1. rhombohedral Li₇TaO₆ (space group R3, rhombohedral): hybrid DFT (HSE06) calculated minimum direct band gap 6.36 eV
2. orthorhombic CsTaB₂O₆ (space group Pmn2₁, orthorhombic): DFT (r2SCAN) calculated minimum direct band gap 4.20 eV